First-principles data

Ga₃Fe₂Ti₃ (P6̄2m) by DFT (r2SCAN) => bare intraband plasma frequency ħω_p 3.53 eV, smallest principal value of unscreened ħω_p 2.64 eV, ħω of the lowest plasmon 16.22 eV, −ε′/ε″ (633 nm) 0.05, solar absorptance at zero transmittance 41 %, visible transmittance T_vis at a film thickness of 10 nm 21 %
Zn₃Au₂Pt (P4/mmm) by DFT (r2SCAN) => bare intraband plasma frequency ħω_p 7.72 eV, smallest principal value of unscreened ħω_p 7.32 eV, −ε′/ε″ (633 nm) 2.1, solar absorptance at zero transmittance 22 %, visible transmittance T_vis at a film thickness of 10 nm 40 %, energy width ΔE of the hyperbolic window 0.00 eV
TaScC₂ (R3̄m) by DFT (r2SCAN) => bare intraband plasma frequency ħω_p 3.72 eV, smallest principal value of unscreened ħω_p 3.56 eV, ħω of the lowest plasmon 17.61 eV, solar absorptance at zero transmittance 51 %, visible transmittance T_vis at a film thickness of 10 nm 31 %, energy width ΔE of the hyperbolic window 0.00 eV
Ti2NbRh5 (Pbam) by DFT (r2SCAN) => bare intraband plasma frequency ħω_p 2.90 eV, smallest principal value of unscreened ħω_p 2.60 eV, ħω of the lowest plasmon 10.98 eV, solar absorptance at zero transmittance 40 %, visible transmittance T_vis at a film thickness of 10 nm 14 %, energy width ΔE of the hyperbolic window 0.00 eV
Fe₅V₄Nb (P4/mmm) by DFT (r2SCAN) => bare intraband plasma frequency ħω_p 4.31 eV, smallest principal value of unscreened ħω_p 2.98 eV, ħω of the lowest plasmon 16.58 eV, solar absorptance at zero transmittance 40 %, visible transmittance T_vis at a film thickness of 10 nm 24 %, energy width ΔE of the hyperbolic window 0.00 eV
Zr₄ZnN₂S (P6̄m2) by DFT (r2SCAN) => bare intraband plasma frequency ħω_p 2.90 eV, smallest principal value of unscreened ħω_p 2.63 eV, ħω of the lowest plasmon 16.06 eV, −ε′/ε″ (633 nm) 0.28, solar absorptance at zero transmittance 41 %, visible transmittance T_vis at a film thickness of 10 nm 28 %
Al₉GaMg₂ (P4/mmm) by DFT (r2SCAN) => bare intraband plasma frequency ħω_p 9.31 eV, smallest principal value of unscreened ħω_p 8.61 eV, ħω of the lowest plasmon 14.93 eV, −ε′/ε″ (633 nm) 1.5, solar absorptance at zero transmittance 11 %, visible transmittance T_vis at a film thickness of 10 nm 8 %
ZnCuLa (P6̄2m) by DFT (r2SCAN) => bare intraband plasma frequency ħω_p 3.77 eV, smallest principal value of unscreened ħω_p 3.19 eV, ħω of the lowest plasmon 11.92 eV, −ε′/ε″ (633 nm) 0.35, solar absorptance at zero transmittance 35 %, visible transmittance T_vis at a film thickness of 10 nm 25 %
PtPdRhFe (I4̄m2) by DFT (r2SCAN) => bare intraband plasma frequency ħω_p 4.82 eV, smallest principal value of unscreened ħω_p 4.75 eV, −ε′/ε″ (633 nm) 0.30, solar absorptance at zero transmittance 33 %, visible transmittance T_vis at a film thickness of 10 nm 13 %, energy width ΔE of the hyperbolic window 0.00 eV
Nb₅S₄ (I4/m) by DFT (r2SCAN) => bare intraband plasma frequency ħω_p 3.11 eV, smallest principal value of unscreened ħω_p 2.61 eV, ħω of the lowest plasmon 22.55 eV, solar absorptance at zero transmittance 44 %, visible transmittance T_vis at a film thickness of 10 nm 24 %, energy width ΔE of the hyperbolic window 0.00 eV
Rh₄CaB (P6/mmm) by DFT (r2SCAN) => bare intraband plasma frequency ħω_p 4.12 eV, smallest principal value of unscreened ħω_p 3.93 eV, −ε′/ε″ (633 nm) 0.43, solar absorptance at zero transmittance 34 %, visible transmittance T_vis at a film thickness of 10 nm 20 %, energy width ΔE of the hyperbolic window 0.00 eV
Bi₂LaLi (P4/nmm) by r2SCAN+rVV10 => bare intraband plasma frequency ħω_p 4.20 eV, smallest principal value of unscreened ħω_p 1.15 eV, ħω of the lowest plasmon 12.86 eV, solar absorptance at zero transmittance 50 %, visible transmittance T_vis at a film thickness of 10 nm 31 %, energy width ΔE of the hyperbolic window 0.49 eV
Ni₂NpGe₂ (I4/mmm) by DFT (r2SCAN) => bare intraband plasma frequency ħω_p 3.55 eV, ħω of the lowest plasmon 16.31 eV, solar absorptance at zero transmittance 47 %, visible transmittance T_vis at a film thickness of 10 nm 37 %, interband ε2 averaged over 800–2500 nm 27
Al₂ZnNb (I4̄m2) by DFT (r2SCAN) => bare intraband plasma frequency ħω_p 4.25 eV, smallest principal value of unscreened ħω_p 4.19 eV, ħω of the lowest plasmon 17.11 eV, solar absorptance at zero transmittance 53 %, visible transmittance T_vis at a film thickness of 10 nm 30 %, energy width ΔE of the hyperbolic window 0.00 eV
InPt₂Ti₂ (P4₂/mnm) by DFT (r2SCAN) => bare intraband plasma frequency ħω_p 3.08 eV, smallest principal value of unscreened ħω_p 2.30 eV, ħω of the lowest plasmon 11.97 eV, −ε′/ε″ (633 nm) 0.11, solar absorptance at zero transmittance 40 %, visible transmittance T_vis at a film thickness of 10 nm 19 %
IrInBa₂O₆ (Fm3̄m) by DFT (r2SCAN) => bare intraband plasma frequency ħω_p 1.05 eV, ħω of the lowest plasmon 0.81 eV, energy width of the transparent range above the plasmon 1.10 eV, solar absorptance at zero transmittance 78 %, visible transmittance T_vis at a film thickness of 10 nm 71 %, interband ε2 averaged over 800–2500 nm 0.17